C at the coherent interface of Ir(111) with Ru(0001), one solute atom per 0.77 nm², matched at 1:1 surface cells, rotated by 0°, Ru strained by 0.5% and 0.5% by GGA-PBEsol (remark: not checked against measurements; an idealized interface, with no sites tried inside the Ru) -> energy change on moving the solute from an interstitial site in bulk Ir to the most stable segregation site -0.47 eV
EtSH adsorbed on bare β-Si3N4(0001), intact molecule, surface coverage 0.67 nm^-2 by r²SCAN+rVV10 (remark: the surface is metastable, as it has a lower form; at best metastable, as a reacted form is lower in r2SCAN+rVV10) -> net Bader charge of the adsorbate 0.05 e, vacuum level shift ΔE_vac due to adsorption -0.86 eV
hydroxylated α-cristobalite SiO2(101) (single silanols, 4.9 OH/nm²), C atom (in C7H9Ru; bonded to 3 C and Ru) of the adsorbed product of the step O-H* + Ru(EtCp)(dmpd) → O-Ru(EtCp)* + Hdmpd (dmpd = 2,4-dimethylpentadienyl), θ = 0.61 nm⁻² by r²SCAN ΔSCF on r²SCAN+rVV10 geometries (remark: not checked against measurements; the product may have lower forms) -> core-level C 1s binding-energy shift (relative to C bonded to 3 C and Ru in gaseous Ru(EtCp)(dmpd), 1.42, 1.43, 1.50 and 2.23 Å from its heavy neighbours) 0.48 eV, initial-state part of the C 1s shift (relative to C bonded to 3 C and Ru in gaseous Ru(EtCp)(dmpd), 1.42, 1.43, 1.50 and 2.23 Å from its heavy neighbours) 0.76 eV, final-state (screening) part of the C 1s shift (relative to C bonded to 3 C and Ru in gaseous Ru(EtCp)(dmpd), 1.42, 1.43, 1.50 and 2.23 Å from its heavy neighbours) -0.28 eV
unsupported 8-cation-layer Hf0.5Zr0.5O2 (011) slab cleaved from the monoclinic P21/c phase, Hf/Zr in alternate layers, double-sided adsorption, 4 H2O per side, cell area 38 Å² by r²SCAN+rVV10 (remark: not checked against measurements; some molecules are loosely bound and turn easily; sensitive to the arrangement of H) -> mean cation Bader charge Q_B in cation layer 7 from the higher-vacuum-level side 2.67 e, mean cation Bader charge Q_B in cation layer 8 from the higher-vacuum-level side 2.69 e